Calculated properties

CdSnZn2Te4 (space group I-4) / HSE12+SOC / computed band gap 1.06 eV
Zn2Y2Te (space group P-6m2, hexagonal) / GGA-PBEsol / density of states within about 0.2 eV of the Fermi level 0.614 states/eV per atom / shear modulus (Hill average) 37.15 GPa / Young's modulus (Hill average) 94.72 GPa / elastic constant C11 119.5 GPa / elastic constant C12 48.82 GPa / elastic constant C13 53.06 GPa